## Ga<sub>4</sub>PAsSb<sub>2</sub> in I-4, #82
PET-MAD-S 1.6 (machine-learned potential) results
remark: without LO-TO splitting
highest zone-center phonon frequency: 330 cm⁻¹